When SiO<sub>2</sub> in the CHA framework with CF<sub>2</sub> at 10 bridging sites is calculated with r2SCAN-D4, the host–guest binding energy for H<sub>2</sub>O is 48.9 kJ/mol and the ρ is 1.96 g/cm^3. We ran PBE-D4 on Zr in CHA-type silica with 0 Ge and found that its host–guest binding energy for H<sub>2</sub>O is 78.0 kJ/mol, its host–guest binding energy for CH<sub>3</sub>CN is 103 kJ/mol, its ρ is 1.59 g/cm^3 and its diameter of the largest free sphere (D<sub>f</sub>) is 3.5 Å.